## cubic RuAl (space group Pm-3m), unsupported (111) film with a thickness of 0.78 nm, made, 9 atomic layers thick, Al-terminated top and bottom, current in the [1-21] direction at 300 K
PBEsol on rescaled r2SCAN geometries results
remark: not checked against measurements
Sharvin conductance per unit width: 5.34 G₀/nm
ballistic conductance normalised to cross-sectional area: 0.535 ×10¹⁵ S/m²
ballistic conductance per unit area normalised by its bulk value: 0.389
conductivity normalised by its bulk value at the same constant τ: 0.194

## amorphous InGaZnO4, In atom (bonded to 5 O; to 6 O without the defect; 2.33 Å from the defect) at an O vacancy (charge +2; the missing O was bonded to 1 In, 2 Ga and 1 Zn; nearest metals In at 2.3 Å, Zn at 2.3 Å, Ga at 2.4 Å, Ga at 2.7 Å and Ga at 2.9 Å)
HSE06 on r2SCAN geometries results
remark: such values missed their lab check, which had only other elements; a learned potential made the glass; includes a lasting rearrangement of the glass
¹¹⁵In NQCC (C_Q): 249 MHz

## gaseous RhOI2, name: diiodooxorhodium
r2SCAN-D4//ωB97X-D3(BJ) results
remark: not checked against measurements; probably a little low, as the bonds to iodine come out too short
electron affinity (vertical): 2.59 eV
vertical electron detachment energy of the anion: 3.58 eV

## OH adsorbed on hydroxylated bixbyite In2O3(111), with 3.4 bridging OH per nm², molecularly adsorbed at 0.56 per nm²
r2SCAN+rVV10 results
remark: not checked against measurements; a bond of the surface opens
adsorption energy E_ads (negative = exothermic): -1.27 eV

## P42/nmc Hf0.5Zr0.5O2 containing 3.12 cation% La, 3.12 cation% Ga and compensating vacancies on 1.56% of O sites, cell and ions relaxed to zero stress, single Hf15Zr15LaGaO63 SQS cell
r2SCAN+rVV10 results
effective CN of La: 7.7
mean bond length at La sites: 2.443 Å
effective CN of Hf: 6.6
mean bond length at Hf sites: 2.138 Å
effective CN of Zr: 6.5
mean bond length at Zr sites: 2.145 Å

## monoclinic HfZrO4 (space group Pc), interstitial O paired with interstitial O, orthorhombic (polar), alternately stacked (001) planes of Hf and Zr, defect charge +2, first site: O–Hf 2.04–2.13 Å (×2) and O–Zr 2.17 Å (×1), second site: O–Zr 2.04–2.16 Å (×2) and O–Hf 2.13 Å (×1)
DFT (r2SCAN) results
Bader charge of one O atom 2.5 Å from the defect center: -1.34 e
partial charge q from Bader analysis of one O atom 2.7 Å away from the defect center, the lower in signed value of 2 types there: -1.30 e
Bader charge of one O atom 2.7 Å from the defect center (higher value of the 2 types at that distance): -0.73 e
Bader charge of one O atom 2.9 Å from the defect center: -0.76 e
Bader charge of one O atom 3.0 Å from the defect center: -1.32 e
partial charge q from Bader analysis of one O atom 3.1 Å away from the defect center, the lower in signed value of 2 types there: -1.29 e

## polar orthorhombic ZrO2 (space group 29) with cation-site Y at 12.5% and compensating O vacancies on 3.12% of the O sublattice, (111) film, 0% epitaxial strain, one Zr28Y4O62 SQS supercell
HSE06 on r2SCAN+rVV10 geometries results
remark: not checked against measurements; a more distorted form of the stress-free polar phase is lower
calculated VBM–CBM gap (counting any defect levels): 4.96 eV

## gas-phase reaction Ga(CF3)Cl2 → GaCl2 + CF3
PBE0-D3(BJ) results
remark: not checked against measurements
DH_298 (bond dissociation enthalpy): 260.0 kJ mol⁻¹
reaction entropy ΔSr (298 K, 1 bar): 161 J/(mol K)

## missing O atom near the interface of amorphous HfO2 with amorphous In3GaZn2O8, 2.0 Å into the amorphous HfO2 from interface 1, total charge +2, reaction: H in the O vacancy + H on a nearby anion → the vacancy + H2
r2SCAN + harmonic transition-state theory results
remark: one path at one site in one model; only H's modes are counted; no tunnelling; not checked against measurements
hydrogen-to-deuterium isotope effect on the forward reaction rate at 125 °C: 1.5
hydrogen-to-deuterium isotope effect on the forward reaction rate at 400 °C: 1.3
kH/kD for the reverse reaction at 125 °C: 1.4
kH/kD for the reverse reaction at 400 °C: 1.3

## amorphous In-Ga oxide (In:Ga = 3:1), O atom (of a hydroxyl; neighbours In at 2.14 Å (which has 5 O), In at 2.21 Å (5 O), In at 2.54 Å (6 O); H at 1.002 Å; 1.0 Å from the defect) at interstitial H (charge -1; as a hydroxyl; nearest metals In at 2.4 Å, In at 2.5 Å, In at 2.6 Å, Ga at 2.9 Å and In at 2.9 Å)
DFT (r2SCAN) results
remark: not checked against measurements; a learned potential made the glass; it may ionize in a larger cell; metals trap two of the electrons, and in HSE06 such forms are almost never as stable as charge +1; without the cell's charged background, about 0.2 eV higher per unit of positive charge; with the core hole its sign may differ
initial-state O 1s binding energy relative to the average for oxygen in the defect-free film: 0.41 eV
O 1s binding energy shift in the initial-state approximation, relative to the same atom without the defect: -0.10 eV

## CNH* dissociation into NH* and C* on the Si-terminated TaSi2(10-12) surface
optB88-vdW//rev-vdW-DF2 results
remark: the same calculation in rev-vdW-DF2 missed its lab check; the barrier may be far too high, as the path may not begin at the reactant's lowest pose
Ea from the adsorbed reactant: 1.12 eV

## breaking of the Ge-H bond by aqueous HF2⁻ in germanium modeled as the cluster Ge(GeH3)(OH)2-H, 3 additional explicit water molecules, 1 M etchant, direct pathway without an adduct, not the lowest path found
ωB97M-V/C-PCM//B3LYP-D4 results
remark: this method missed its lab check; ωB97M-V's barriers for Ge and SiGe are far above those from measured etch rates
ΔG‡ at 25 °C (maximum rise in G from the reactants or any prior minimum): 116.5 kJ mol⁻¹

## β-Si3N4 (0001) with surface densities of 6.0 nm⁻² for NH2 and 6.0 nm⁻² for NH, Hf atom (in ClH7HfN3Si; bonded to 3 N, and to 4 N of the surface) of the adsorbed product of the step Hf-N-H* + SiH2Cl2 → Hf-N-SiH2Cl* + HCl (earlier: HfCl4 binds at N-H and loses Cl as HCl, then NH3 replaces the grafted group's Cl with NH2, releasing HCl (three times)), adsorption density 0.67 nm⁻²
PBEsol ΔSCF on r2SCAN+rVV10 geometries results
remark: its lab check passed, but had no case like this; its calibration, in a metal, may not carry over; the product may have lower forms; less sure for a transition metal in a compound
Hf 4f7/2 core-electron binding energy (CEBE) from the adsorbate-free substrate's vacuum level on a scale anchored to one measured line: 19.00 eV

## monoclinic HfO2(001) between Ti3AlC(001) electrodes, Al atom (bonded to 8 Ti at 2.79 to 3.01 Å and 1 Hf at 3.12 Å; in the electrode's outer plane) in a stack
r2SCAN ΔSCF results
remark: atoms' shifts narrowly missed their lab check; one small model of the interface; the stack's own moments are left out
Al 2p XPS peak position in binding energy (EF = 0, calibrated to one measured peak): 72.04 eV

## gas-phase dissociative attachment (e + SiOF(OH) → OH + SiOF⁻)
PBE0-D3(BJ)//ωB97X-D3(BJ) results
remark: not checked against measurements
minimum energy thermochemically required for the reaction at 0 K: 2.33 eV

## SiBr3 adsorbed on Si-terminated C49-TiSi2(021) (axes a < c < b)
rev-vdW-DF2 results
remark: this method missed its lab check; some starts fell apart, so it may be short-lived
reaction energy to form it from the gases HBr, SiH4 and H2: -3.24 eV